Relaxed structures from a DFT study of Al on Cd's site at the Cd core of the Frank partial of interstitial type in CdTe (F-43m)

They can include metastable forms and reference structures, such as a clean host or a free molecule. Learned potentials proposed many of the starting structures, and made any amorphous part.

The defect in the dipole's cell (AlCd311Te312, charge +3), relaxed in r2SCAN:
624
Lattice="24.1519 -24.6526 0.0031 23.9229 24.6526 -0.1369 0 0 18.5481" pbc="T T T"
Cd 36.152 -7.967 -0.058
Te 36.132 -5.052 -0.051
Cd 38.959 -4.878 -0.093
Te 39.119 -2.029 -0.05
Te 30.898 -0.527 -0.054
Te 25.301 3.319 -0.059
Te 33.543 3.401 -0.07
Cd 28.006 4.252 -0.062
Te 19.861 7.135 -0.065
Te 28.029 7.101 -0.085
Cd 22.58 8.011 -0.077
Cd 30.68 8.155 -0.089
Te 22.677 10.864 -0.093
Te 30.754 11.013 -0.112
Te 14.636 11.642 -0.053
Cd 25.369 11.793 -0.104
Cd 17.417 12.161 -0.082
Cd 33.28 12.367 -0.118
Te 27.927 -15.608 -0.032
Cd 30.618 -14.758 -0.029
Te 14.692 -12.522 0.006
Te 30.635 -11.936 -0.036
Te 22.638 -11.827 -0.03
Cd 17.262 -11.25 -0.014
Cd 33.403 -11.349 -0.038
Cd 25.306 -10.847 -0.036
Te 9.503 -9.458 0.004
Te 33.376 -8.482 -0.044
Te 17.365 -8.409 -0.013
Cd 12.056 -8.149 0.023
Te 25.345 -8.005 -0.039
Cd 19.941 -7.162 -0.029
Cd 28.042 -7.107 -0.043
Te 12.223 -5.327 0.048
Cd 6.778 -5.105 0.011
Te 19.97 -4.302 -0.029
Te 28.117 -4.248 -0.047
Cd 30.843 -3.428 -0.036
Cd 22.64 -3.305 -0.04
Te 6.715 -2.286 -0.002
Te 22.622 -0.448 -0.045
Cd 17.048 0.31 -0.035
Cd 25.33 0.469 -0.04
Te 17.009 3.325 0.016
Cd 19.733 4.251 -0.039
Cd 35.878 5.107 -0.028
Te 11.852 8.56 0.021
Cd 14.69 8.763 -0.035
Cd 33.536 0.521 0.082
Cd 11.816 5.8 0.294
Cd 37.786 1.997 1.306
Te 8.076 1.559 2.006
Te 42.953 -2.289 2.126
Al 40.508 -1.329 2.075
Cd 13.666 -1.03 2.09
Cd 45.536 2.412 2.137
Te 40.248 -5.881 2.194
Cd 42.968 -5.165 2.178
Te 16.008 -4.681 2.232
Cd 8.059 -1.238 2.227
Te 40.471 1.277 2.191
Cd 5.378 2.399 2.18
Te 12.854 4.114 2.234
Cd 32.087 4.344 2.25
Cd 40.013 5.83 2.167
Te 23.953 7.081 2.244
Te 32.092 7.22 2.213
Cd 26.649 8.028 2.236
Cd 34.546 8.72 2.172
Te 26.727 10.873 2.216
Te 18.645 11.071 2.242
Te 34.686 11.55 2.188
Cd 21.374 11.854 2.228
Cd 29.386 11.913 2.211
Te 21.422 14.697 2.207
Te 29.459 14.76 2.194
Cd 24.117 15.593 2.196
Cd 16.084 15.933 2.218
Cd 32.047 15.97 2.201
Te 24.12 18.429 2.175
Cd 26.776 19.416 2.178
Cd 24.14 23.238 2.156
Te 24.225 -23.25 2.272
Te 21.393 -19.442 2.297
Te 29.195 -19.443 2.27
Cd 24.027 -18.416 2.29
Te 16.025 -16.037 2.314
Te 31.919 -15.746 2.279
Te 23.96 -15.596 2.29
Cd 18.637 -14.883 2.302
Cd 26.621 -14.634 2.282
Te 34.682 -12.35 2.307
Te 18.663 -12.062 2.302
Te 26.63 -11.805 2.285
Cd 13.294 -11.741 2.327
Cd 21.277 -10.919 2.29
Cd 29.329 -10.945 2.282
Te 37.421 -9.049 2.268
Te 21.317 -8.076 2.287
Te 29.354 -8.104 2.278
Cd 15.949 -7.535 2.274
Cd 32.097 -7.402 2.27
Cd 23.984 -7.08 2.282
Te 8.227 -5.856 2.311
Te 32.125 -4.518 2.274
Te 24.033 -4.229 2.274
Cd 34.895 -3.941 2.291
Cd 18.561 -3.398 2.291
Cd 26.728 -3.314 2.272
Te 2.837 -2.401 2.317
Te 34.819 -0.943 2.281
Te 18.503 -0.513 2.288
Te 26.763 -0.458 2.267
Cd 29.472 0.449 2.275
Cd 21.199 0.471 2.269
Te 21.157 3.332 2.276
Te 29.428 3.308 2.251
Cd 23.884 4.231 2.262
Cd 15.641 4.584 2.26
Te 37.449 4.567 2.252
Cd 7.692 6.096 2.273
Te 15.835 7.507 2.272
Cd 18.587 8.208 2.256
Cd 13.333 12.718 2.263
Te 13.431 -8.909 2.357
Cd 10.804 -4.597 2.367
Cd 10.532 9.471 2.371
Te 10.87 -1.76 2.46
Cd 37.006 0.06 3.832
Te 39.094 -2.036 4.176
Cd 11.776 5.475 4.444
Te 22.822 22.238 4.442
Cd 38.94 -4.877 4.473
Cd 44.372 -1.406 4.469
Cd 33.482 0.45 4.473
Te 4.004 1.446 4.482
Te 44.322 1.391 4.469
Cd 8.975 2.366 4.534
Te 33.538 3.359 4.549
Te 41.396 5.038 4.48
Te 28.042 7.098 4.548
Te 35.957 7.936 4.485
Cd 30.703 8.139 4.538
Cd 38.492 9.297 4.495
Te 22.681 10.863 4.544
Te 30.763 10.999 4.524
Cd 25.371 11.801 4.534
Cd 33.305 12.326 4.525
Te 25.433 14.644 4.516
Te 17.384 14.98 4.544
Cd 28.094 15.649 4.511
Cd 20.126 15.7 4.51
Te 20.134 18.536 4.477
Te 28.111 18.488 4.491
Cd 22.835 19.402 4.49
Cd 25.515 -22.232 4.557
Te 25.298 -19.411 4.604
Cd 20.09 -18.526 4.626
Cd 27.941 -18.437 4.592
Te 20.007 -15.723 4.624
Te 27.922 -15.616 4.595
Cd 30.609 -14.76 4.58
Cd 22.641 -14.655 4.613
Te 14.696 -12.529 4.637
Te 30.634 -11.937 4.598
Te 22.633 -11.826 4.612
Cd 33.394 -11.312 4.624
Cd 17.254 -11.228 4.61
Cd 25.303 -10.852 4.607
Te 33.372 -8.457 4.597
Te 17.343 -8.387 4.594
Te 25.341 -8.011 4.603
Cd 36.148 -7.944 4.591
Cd 19.933 -7.177 4.605
Cd 28.038 -7.116 4.602
Cd 6.801 -5.065 4.605
Te 36.116 -5.03 4.624
Te 19.975 -4.317 4.591
Te 28.096 -4.259 4.594
Cd 14.694 -3.935 4.626
Cd 30.824 -3.446 4.59
Cd 22.64 -3.309 4.589
Te 6.824 -2.236 4.57
Cd 4.144 -1.371 4.611
Te 22.626 -0.453 4.578
Te 30.838 -0.548 4.622
Cd 17.099 0.404 4.616
Cd 25.334 0.464 4.579
Cd 41.693 2.263 4.608
Te 25.302 3.314 4.578
Te 16.964 3.362 4.578
Cd 19.716 4.249 4.587
Cd 28.004 4.248 4.566
Cd 35.85 5.11 4.571
Te 8.969 5.172 4.597
Te 19.86 7.133 4.576
Cd 22.581 8.009 4.565
Te 11.836 8.323 4.625
Cd 14.643 8.733 4.574
Te 14.6 11.608 4.581
Cd 17.384 12.137 4.56
Te 9.512 -9.49 4.655
Cd 12.037 -8.118 4.68
Te 14.582 -1.079 4.678
Te 12.142 -5.286 4.751
Te 11.716 1.765 4.938
Cd 11.548 -1.094 5.085
Cd 37.695 1.983 5.54
Cd 40.534 -1.338 6.529
Te 40.237 -5.806 6.806
Cd 42.998 -5.195 6.81
Te 43.092 -2.371 6.77
Te 7.676 1.401 6.797
Te 40.222 1.392 6.805
Cd 45.573 2.383 6.801
Te 37.393 4.446 6.829
Cd 39.935 5.77 6.773
Te 32.101 7.199 6.85
Cd 34.578 8.667 6.843
Te 34.699 11.503 6.838
Cd 29.387 11.904 6.841
Te 21.412 14.704 6.829
Te 29.452 14.752 6.83
Cd 24.108 15.601 6.829
Cd 16.084 16.009 6.846
Cd 32.031 15.979 6.823
Te 24.121 18.439 6.809
Cd 26.782 19.425 6.802
Cd 24.115 23.236 6.757
Te 24.277 -23.244 6.896
Te 21.392 -19.463 6.941
Te 29.203 -19.394 6.922
Cd 24.019 -18.423 6.922
Te 16.001 -16.079 6.943
Te 31.905 -15.701 6.912
Te 23.967 -15.602 6.927
Cd 18.601 -14.89 6.931
Cd 26.632 -14.643 6.92
Te 34.692 -12.387 6.92
Te 18.641 -12.063 6.931
Te 26.636 -11.811 6.922
Cd 21.26 -10.927 6.929
Cd 29.333 -10.946 6.918
Te 37.43 -9.051 6.895
Te 21.304 -8.082 6.926
Te 29.37 -8.101 6.916
Cd 15.978 -7.604 6.944
Cd 32.113 -7.374 6.917
Cd 23.97 -7.083 6.918
Te 16.093 -4.755 6.928
Te 32.132 -4.491 6.909
Te 24.014 -4.233 6.915
Cd 34.867 -3.768 6.907
Cd 18.606 -3.385 6.912
Cd 26.711 -3.321 6.911
Te 2.833 -2.388 6.901
Te 34.995 -0.805 6.95
Te 18.547 -0.508 6.912
Te 26.722 -0.465 6.912
Cd 21.231 0.475 6.9
Cd 29.418 0.452 6.928
Cd 5.076 2.45 6.878
Te 21.151 3.336 6.905
Te 29.414 3.307 6.887
Cd 23.879 4.23 6.895
Cd 32.082 4.32 6.857
Cd 7.713 6.157 6.904
Te 23.96 7.079 6.88
Te 15.811 7.494 6.905
Cd 26.656 8.026 6.865
Cd 18.583 8.205 6.894
Cd 10.537 9.413 6.915
Te 26.727 10.871 6.851
Te 18.639 11.066 6.878
Cd 21.369 11.859 6.856
Cd 13.336 12.72 6.901
Cd 13.3 -11.774 6.963
Te 13.445 -8.944 6.975
Te 8.167 -5.848 6.951
Cd 8.076 -1.412 6.954
Cd 15.901 4.536 6.967
Cd 10.699 -4.522 7.082
Te 12.976 4.729 7.098
Te 10.748 -1.754 7.601
Te 12.015 2.146 7.646
Te 14.533 -0.913 8.814
Cd 9.218 2.527 8.802
Te 39.291 -2.067 9.033
Cd 44.376 -1.409 9.099
Cd 33.447 0.416 9.065
Te 44.228 1.393 9.082
Cd 41.597 2.339 9.072
Cd 35.825 4.954 9.134
Te 41.354 5.103 9.119
Te 35.993 7.816 9.138
Cd 38.499 9.262 9.14
Cd 33.292 12.342 9.137
Te 25.419 14.638 9.149
Cd 28.08 15.637 9.144
Te 20.142 18.521 9.126
Te 28.076 18.473 9.131
Cd 22.828 19.424 9.121
Te 22.847 22.257 9.088
Te 25.287 -19.406 9.243
Cd 20.074 -18.517 9.248
Cd 27.927 -18.427 9.242
Te 19.995 -15.713 9.248
Te 27.928 -15.609 9.245
Cd 30.618 -14.755 9.248
Cd 22.634 -14.66 9.242
Te 30.637 -11.933 9.24
Te 22.632 -11.83 9.244
Cd 33.405 -11.341 9.24
Cd 25.3 -10.856 9.238
Te 33.378 -8.472 9.231
Te 25.337 -8.014 9.235
Cd 36.151 -7.963 9.212
Cd 19.936 -7.168 9.248
Cd 28.034 -7.123 9.231
Te 36.117 -5.028 9.192
Cd 38.954 -4.87 9.152
Te 19.967 -4.308 9.248
Te 28.091 -4.267 9.229
Cd 14.668 -3.755 9.155
Cd 30.814 -3.453 9.225
Cd 22.636 -3.309 9.239
Cd 4.043 -1.391 9.248
Cd 36.698 -1.27 9.199
Te 30.81 -0.558 9.249
Te 22.616 -0.452 9.233
Cd 17.05 0.307 9.239
Cd 25.325 0.465 9.238
Te 3.934 1.428 9.227
Te 25.298 3.315 9.217
Te 33.481 3.325 9.189
Cd 19.734 4.25 9.235
Cd 28 4.254 9.201
Te 9.05 5.267 9.214
Te 19.862 7.134 9.211
Te 28.038 7.102 9.186
Cd 22.581 8.012 9.194
Cd 30.703 8.131 9.165
Cd 14.692 8.764 9.237
Te 22.674 10.865 9.176
Te 30.762 10.994 9.156
Te 14.636 11.642 9.213
Cd 25.365 11.796 9.167
Cd 17.413 12.179 9.194
Te 17.389 15.019 9.166
Cd 20.142 15.694 9.155
Cd 25.465 -22.225 9.251
Te 14.691 -12.555 9.285
Cd 17.254 -11.263 9.264
Te 9.508 -9.48 9.272
Te 17.362 -8.421 9.264
Cd 12.058 -8.16 9.296
Te 12.225 -5.337 9.322
Cd 6.769 -5.1 9.283
Te 6.701 -2.282 9.266
Te 17.011 3.323 9.29
Te 11.854 8.564 9.295
Cd 11.818 5.803 9.567
Te 8.076 1.557 11.277
Te 43.126 -2.378 11.434
Cd 13.66 -1.032 11.361
Te 40.337 1.341 11.41
Cd 5.379 2.395 11.448
Cd 45.491 2.393 11.398
Cd 34.567 8.694 11.413
Te 34.694 11.529 11.447
Te 24.106 18.434 11.441
Cd 26.763 19.418 11.448
Cd 24.123 23.225 11.417
Te 24.189 -23.26 11.536
Te 29.198 -19.446 11.543
Te 37.436 -9.056 11.524
Cd 15.949 -7.539 11.549
Cd 32.115 -7.376 11.546
Te 40.252 -5.827 11.474
Cd 43.015 -5.196 11.461
Te 16.008 -4.684 11.507
Te 32.157 -4.488 11.535
Cd 34.929 -3.874 11.54
Cd 40.524 -1.434 11.544
Cd 8.049 -1.24 11.496
Te 35.045 -0.893 11.466
Cd 21.198 0.471 11.546
Te 29.415 3.326 11.535
Te 12.855 4.115 11.506
Cd 23.885 4.234 11.538
Cd 32.077 4.332 11.503
Te 37.35 4.528 11.5
Cd 15.642 4.584 11.532
Cd 39.949 5.766 11.469
Cd 7.694 6.097 11.547
Te 23.954 7.084 11.516
Te 32.101 7.209 11.486
Te 15.835 7.507 11.544
Cd 26.65 8.031 11.502
Cd 18.586 8.214 11.528
Te 26.726 10.876 11.486
Te 18.641 11.077 11.514
Cd 21.373 11.851 11.498
Cd 29.387 11.909 11.47
Cd 13.339 12.715 11.529
Te 21.416 14.693 11.474
Te 29.455 14.758 11.46
Cd 24.107 15.598 11.467
Cd 16.096 15.992 11.495
Cd 32.043 15.969 11.458
Te 21.377 -19.453 11.564
Cd 24.011 -18.422 11.562
Te 16.006 -16.083 11.603
Te 31.92 -15.745 11.554
Te 23.956 -15.601 11.562
Cd 18.61 -14.903 11.576
Cd 26.616 -14.633 11.556
Te 34.685 -12.348 11.581
Te 18.656 -12.076 11.579
Cd 13.298 -11.752 11.6
Te 26.633 -11.802 11.558
Cd 21.269 -10.927 11.564
Cd 29.332 -10.935 11.556
Te 13.434 -8.919 11.63
Te 21.316 -8.082 11.563
Te 29.369 -8.092 11.551
Cd 23.982 -7.083 11.557
Te 8.223 -5.857 11.577
Cd 10.801 -4.597 11.634
Te 24.034 -4.231 11.552
Cd 18.561 -3.399 11.567
Cd 26.729 -3.315 11.55
Te 2.829 -2.399 11.583
Te 18.502 -0.514 11.564
Te 26.754 -0.458 11.555
Cd 29.449 0.481 11.56
Te 21.158 3.332 11.552
Cd 10.533 9.473 11.645
Te 10.863 -1.76 11.727
Cd 37.809 1.972 12.43
Cd 44.434 -1.424 13.736
Cd 36.8 -0.324 13.744
Te 4.001 1.441 13.747
Te 44.301 1.375 13.741
Cd 41.653 2.224 13.748
Cd 11.776 5.472 13.717
Cd 25.511 -22.243 13.805
Te 36.086 -5.12 13.837
Cd 38.906 -4.933 13.789
Te 6.817 -2.239 13.84
Te 39.005 -2.107 13.809
Cd 8.972 2.363 13.806
Te 41.38 5.015 13.768
Cd 35.926 5.235 13.843
Te 19.86 7.135 13.847
Te 28.038 7.108 13.822
Cd 22.58 8.013 13.837
Te 35.943 8.034 13.791
Cd 30.699 8.147 13.796
Cd 14.643 8.73 13.847
Cd 38.513 9.316 13.785
Te 22.68 10.867 13.819
Te 30.762 11.006 13.789
Cd 25.37 11.803 13.804
Cd 17.377 12.147 13.83
Cd 33.302 12.335 13.769
Te 25.429 14.647 13.785
Te 17.376 14.991 13.819
Cd 28.092 15.649 13.779
Cd 20.13 15.666 13.797
Te 20.149 18.493 13.773
Te 28.105 18.488 13.758
Cd 22.834 19.398 13.77
Te 22.885 22.229 13.752
Te 25.294 -19.421 13.869
Cd 20.071 -18.531 13.886
Cd 27.934 -18.443 13.861
Te 20 -15.727 13.893
Te 27.915 -15.623 13.867
Cd 30.601 -14.77 13.853
Cd 22.635 -14.656 13.882
Te 14.704 -12.515 13.918
Te 30.62 -11.947 13.873
Te 22.635 -11.826 13.884
Cd 33.379 -11.334 13.898
Cd 17.264 -11.221 13.887
Cd 25.304 -10.848 13.878
Te 9.509 -9.481 13.915
Te 33.349 -8.479 13.873
Te 17.347 -8.382 13.87
Cd 12.034 -8.113 13.944
Te 25.35 -8.004 13.876
Cd 36.132 -8.029 13.851
Cd 19.938 -7.174 13.88
Cd 28.047 -7.105 13.871
Cd 6.798 -5.068 13.873
Te 19.978 -4.315 13.867
Te 28.122 -4.244 13.869
Cd 14.692 -3.933 13.897
Cd 30.862 -3.468 13.866
Cd 22.644 -3.306 13.866
Cd 4.134 -1.377 13.881
Te 14.579 -1.076 13.948
Te 30.878 -0.544 13.881
Te 22.627 -0.45 13.857
Cd 17.095 0.406 13.889
Cd 25.332 0.47 13.864
Te 25.304 3.32 13.858
Te 16.964 3.363 13.852
Te 33.56 3.474 13.854
Cd 19.715 4.251 13.86
Cd 28.003 4.263 13.858
Te 8.968 5.169 13.87
Te 11.836 8.32 13.897
Te 14.597 11.604 13.853
Te 12.139 -5.281 14.02
Te 11.713 1.766 14.208
Cd 33.368 0.681 14.261
Cd 11.543 -1.093 14.352
Cd 37.74 1.897 15.3
Te 43.138 -2.393 16.048
Cd 45.604 2.401 16.018
Te 40.246 -5.811 16.119
Cd 40.544 -1.453 16.082
Te 35.061 -0.839 16.149
Te 40.371 1.331 16.112
Te 7.672 1.399 16.068
Cd 5.071 2.446 16.145
Cd 39.961 5.753 16.077
Te 32.079 7.249 16.136
Cd 26.653 8.032 16.141
Cd 34.528 8.747 16.125
Te 26.727 10.876 16.123
Te 18.639 11.064 16.144
Te 34.677 11.571 16.112
Cd 21.37 11.855 16.138
Cd 29.388 11.909 16.109
Te 21.416 14.699 16.125
Te 29.452 14.757 16.099
Cd 24.113 15.594 16.107
Cd 16.084 16.003 16.135
Cd 32.033 15.979 16.09
Te 24.129 18.432 16.088
Cd 18.864 19.441 16.088
Cd 26.79 19.421 16.08
Cd 24.141 23.237 16.071
Te 24.299 -23.244 16.162
Te 21.397 -19.453 16.197
Te 29.199 -19.398 16.192
Cd 24.026 -18.418 16.185
Te 16.012 -16.093 16.231
Te 31.903 -15.706 16.184
Te 23.97 -15.597 16.196
Cd 18.608 -14.892 16.207
Cd 26.634 -14.637 16.192
Te 34.691 -12.395 16.192
Te 18.649 -12.064 16.207
Te 26.638 -11.805 16.195
Cd 13.296 -11.75 16.233
Cd 21.267 -10.924 16.204
Cd 29.336 -10.937 16.193
Te 37.43 -9.065 16.174
Te 13.442 -8.923 16.246
Te 21.312 -8.078 16.2
Te 29.375 -8.09 16.19
Cd 15.978 -7.594 16.216
Cd 32.118 -7.368 16.197
Cd 23.979 -7.077 16.192
Te 8.166 -5.847 16.22
Te 16.092 -4.747 16.2
Te 32.171 -4.474 16.195
Te 24.03 -4.225 16.188
Cd 34.947 -3.924 16.159
Cd 18.606 -3.381 16.185
Cd 26.728 -3.311 16.187
Te 2.854 -2.392 16.192
Cd 8.073 -1.414 16.223
Te 18.544 -0.504 16.185
Te 26.747 -0.454 16.187
Cd 21.228 0.479 16.175
Cd 29.444 0.461 16.194
Te 21.15 3.34 16.179
Te 29.435 3.319 16.168
Cd 23.877 4.235 16.171
Cd 32.084 4.384 16.168
Cd 15.899 4.537 16.242
Te 37.369 4.507 16.158
Cd 7.71 6.152 16.177
Te 23.958 7.084 16.153
Te 15.81 7.494 16.181
Cd 18.582 8.203 16.165
Cd 10.535 9.406 16.188
Cd 13.337 12.709 16.179
Cd 10.697 -4.519 16.353
Te 12.973 4.726 16.372
Te 10.747 -1.75 16.869
Te 12.011 2.143 16.917
Te 14.531 -0.908 18.09
Cd 9.212 2.525 18.075
Cd 37.003 0.051 18.201
Te 44.342 1.392 18.341
Cd 14.666 -3.75 18.429
Cd 44.392 -1.407 18.355
Cd 41.718 2.292 18.403
Te 41.397 5.053 18.4
Te 35.968 7.936 18.407
Cd 38.504 9.303 18.405
Te 25.427 14.635 18.425
Te 17.399 15.001 18.441
Cd 28.088 15.634 18.421
Cd 20.144 15.708 18.445
Te 20.148 18.541 18.428
Te 28.085 18.47 18.408
Cd 22.848 19.412 18.402
Te 22.851 22.247 18.394
Cd 25.474 -22.216 18.518
Te 25.287 -19.399 18.512
Cd 20.1 -18.519 18.519
Cd 27.93 -18.426 18.513
Te 20.007 -15.716 18.522
Cd 22.644 -14.657 18.514
Cd 4.062 -1.389 18.535
Te 3.942 1.429 18.502
Te 9.048 5.265 18.487
